compound; symmetry; case; theory; remark; result
GaAlN2; P3m1; -; GGA-PBEsol; -; electron effective mass m* 0.24 m0
Ga2AlAs3; P3m1, No. 156; uniaxial [11-20] strain of +2%; GFN1-xTB (tight binding); without LO-TO splitting; highest phonon wavenumber at q = 0 (without LO–TO splitting) 326 cm-1
Li3As; I4/mmm, No. 139; fixed Li3Sb cell; optB88-vdW; -; calculated electronic band gap 1.1 eV
HfTiVN3; I4mm, No. 107; biaxial ε∥ = +2.4%, (001) plane; LAK; -; near-Fermi-level density of states (DOS, window half-width ≈ 0.2 eV) 0.558 states/eV per atom